Computed values

LAK predicts that orthorhombic Ca7N2Tl3 (Cmmm) (r2SCAN-relaxed structure, c < a < b) has a ρ₀λ product along a (constant mean free path approximation) of 26.5 ×10⁻¹⁶ Ω m², a resistivity–mean free path product for transport along b, constant-λ approximation of 46.5 ×10⁻¹⁶ Ω m², a ρ₀λ product along c (constant mean free path approximation) of 13.8 ×10⁻¹⁶ Ω m² and a ρ·λ (constant-MFP model, with ρ taken as 3/Tr σ) of 22.8 ×10⁻¹⁶ Ω m².
HSE06 hybrid DFT gives hexagonal BaGe3 (P6_3/mmc) (r2SCAN-relaxed structure) a ρ₀λ product along a (constant mean free path approximation) of 42.7 ×10⁻¹⁶ Ω m², a ρ₀λ product along c (constant mean free path approximation) of 8.20 ×10⁻¹⁶ Ω m² and a ρ·λ (constant-MFP model, with ρ taken as 3/Tr σ) of 17.8 ×10⁻¹⁶ Ω m².
r2SCAN meta-GGA predicts that orthorhombic Au4Zr (Pnma) (r2SCAN-relaxed structure, b < a < c) has a ρ₀λ product along a (constant mean free path approximation) of 24.2 ×10⁻¹⁶ Ω m², a resistivity–mean free path product for transport along b, constant-λ approximation of 16.5 ×10⁻¹⁶ Ω m², a ρ₀λ product along c (constant mean free path approximation) of 24.3 ×10⁻¹⁶ Ω m² and a ρ·λ (constant-MFP model, with ρ taken as 3/Tr σ) of 20.9 ×10⁻¹⁶ Ω m².
DFT (PBEsol) gives hexagonal Pt3Tl2 (P6_3/mmc) (r2SCAN-relaxed structure) a ρ₀λ product along a (constant mean free path approximation) of 77.5 ×10⁻¹⁶ Ω m², a ρ₀λ product along c (constant mean free path approximation) of 87.5 ×10⁻¹⁶ Ω m² and a ρ·λ (constant-MFP model, with ρ taken as 3/Tr σ) of 80.6 ×10⁻¹⁶ Ω m².
r2SCAN meta-GGA predicts that hexagonal close-packed osmium (r2SCAN-relaxed structure) has a ρ₀λ product along a (constant mean free path approximation) of 6.52 ×10⁻¹⁶ Ω m², a ρ₀λ product along c (constant mean free path approximation) of 4.35 ×10⁻¹⁶ Ω m² and a ρ·λ (constant-MFP model, with ρ taken as 3/Tr σ) of 5.59 ×10⁻¹⁶ Ω m².
DFT (PBEsol) gives tetragonal AuPb3 (I-42m) (r2SCAN-relaxed structure) a ρ₀λ product along a (constant mean free path approximation) of 25.2 ×10⁻¹⁶ Ω m², a ρ₀λ product along c (constant mean free path approximation) of 14.8 ×10⁻¹⁶ Ω m² and a ρ·λ (constant-MFP model, with ρ taken as 3/Tr σ) of 20.4 ×10⁻¹⁶ Ω m².
r2SCAN meta-GGA gives theta-tantalum(III) nitride (P-6m2) (r2SCAN-relaxed structure) (remark: its Fermi surface is small, so slight doping could change this greatly) a ρ₀λ product along a (constant mean free path approximation) of 202 ×10⁻¹⁶ Ω m², a ρ₀λ product along c (constant mean free path approximation) of 385 ×10⁻¹⁶ Ω m² and a ρ·λ (constant-MFP model, with ρ taken as 3/Tr σ) of 240 ×10⁻¹⁶ Ω m².
LAK gives hexagonal Au3LiSn4 (P6_3mc) (r2SCAN-relaxed structure) a ρ₀λ product along a (constant mean free path approximation) of 16.1 ×10⁻¹⁶ Ω m², a ρ₀λ product along c (constant mean free path approximation) of 40.1 ×10⁻¹⁶ Ω m² and a ρ·λ (constant-MFP model, with ρ taken as 3/Tr σ) of 20.1 ×10⁻¹⁶ Ω m².